Simulation summary

## Ti6CoSe2 [P31m], neutral Co-on-Se antisite, 27-atom cell, from the pure elements
PET-OMat-S (machine-learned potential) results
ΔEf: 2.19 eV

## Nb2VSi2 [P4/mbm]
PET-OMat-S (machine-learned potential) results
Hill-averaged shear modulus GH: 110.2 GPa
VRH Young's modulus: 276.5 GPa
C11: 307.8 GPa
C12: 131.0 GPa
C13: 128.9 GPa
C33: 295.0 GPa

## Ag4Al3, (100)-cut slab, about 11 Å thick ({211} on the underlying cubic axes), with Cu for the outermost Ag
HSE12s results
theoretical VBM–CBM gap: 0.00 eV

## Nb10Ge7 [P-31m], neutral H interstitial, 34-atom cell, Nb-rich
r2SCAN meta-GGA results
ΔEf: -0.08 eV

## RuNiSi [P3m1], Pt(Ru) (next to 5 Ni, 3 Ru and 6 Si), 25% Pt
GGA-PBEsol results
density of electronic states g(E) within roughly 0.4 eV on either side of the Fermi level: 0.561 states/eV per atom

## calcium iridate (CaIrO3) [R-3], (0001) surface, 14.5 Å film
optB88-vdW results
density of electronic states g(E) within roughly 0.2 eV on either side of the Fermi level: 0.550 states/eV per atom
spin polarization near EF: -58.03 %
maximum spin magnetic moment on a single atom: 0.630 μB

## Y2MnS4 [I4_1/amd], Zr(Y), 1 in 8
PBEsol+DMFT results
maximum dynamically screened moment of a d shell in the paramagnetic state: 4.779 μB
largest instantaneous d-electron local moment: 4.803 μB

## (11-20) Ta4AuSiC2 surface [P-6m2], 4.8 Å film
HSE06 hybrid DFT results
remark: doubtful: it includes the strain energy of another functional's geometry
surface formation energy: 2.60 J/m²

## Sr2RuRhO6 [R-3]
GGA-PBEsol results
lattice constant a: 5.592 Å
c: 13.21 Å

## AISe (AgInSe2) [R3m], (11-20) surface, 6.5 Å film
HSE06 hybrid DFT results
theoretical direct band gap: 1.556 eV
experimental value: bulk AgInSe2 (I-42d): band gap 1.18 eV

## WAlO4 [C2/m]
HSE12s results
theoretical width of the largest electronic gap close to EF: 2.417 eV
theoretical electronic gap between occupied and empty levels: 2.417 eV

## β-gallium monosulfide [P6_3/mmc], Ge(S), 1 in 16
DD-RSH-CAM results
theoretical electronic gap between occupied and empty levels: 0.997 eV

## HfSSe, two-dimensional (2D) nanosheet
r2SCAN meta-GGA results
theoretical width of the largest electronic gap close to EF: 1.068 eV
theoretical electronic gap between occupied and empty levels: 1.068 eV

## (11-20) Hf4AlC2Se surface [P-6m2], 5.0 Å film
HISS results
remark: doubtful: it includes the strain energy of another functional's geometry
surface formation energy: 2.43 J/m²

## Pd3Pt2NiGe3 [Pm], Zn(Pt) (4-fold site), 1 in 8
HSE06 hybrid DFT results
substitution energy E_sub: 1.08 eV

## Fe2PtNiN [P4/mmm], Cd(Ni), 1 in 6
r2SCAN meta-GGA results
substitution energy E_sub: 1.66 eV

## ZrTa3Ir4Si4 [Pm], Mo substituting for Ta (next to 6 Ir, 5 Si and 4 Ta), 1 in 6
HSE06 hybrid DFT results
remark: doubtful: it includes the strain energy of another functional's geometry
substitution energy E_sub: 1.00 eV

## (010) TiVO4 surface [Pmc2_1], 8.7 Å film
r2SCAN meta-GGA results
E_vac − E_CBM: 5.34 eV

## (110) Ta4Ru surface [I4/m], 15.3 Å film
r2SCAN+D3(BJ)-ATM results
density of electronic states g(E) within roughly 0.2 eV on either side of the Fermi level: 0.884 states/eV per atom

## (11-20) LaTlSSe surface [R3m], 10.7 Å film
r2SCAN meta-GGA results
theoretical VBM–CBM gap: 1.80 eV

## BaOsCoO6 [P312]
r2SCAN-L results
maximum spin magnetic moment on a single atom: 0.651 μB

## (110) Hf4Mn surface [I4/m], 10.9 Å film
r2SCAN+rVV10 results
theoretical VBM–CBM gap: 0.00 eV

## Mg6Ir2Rh, (0001)-cut slab, about 8 Å thick (on the ordered crystal's own axes), with In for the outermost Mg
optB88-vdW results
work function φ: 3.90 eV

## Ba2Au4AgSi3 [C222], As(Si) (5-fold site), 1 in 9
GGA-PBEsol results
substitution energy E_sub: -0.37 eV